{"formula": "BeIr6Y2", "sg": "Fm-3m, no. 225", "xc": "DFT (r2SCAN)", "E_f [eV atom⁻¹]": -0.57}
{"formula": "Ga4Zn4BaCs2Sb8O32", "sg": "P2, no. 3", "xc": "DFT (r2SCAN)", "E_f [eV atom⁻¹]": -1.77}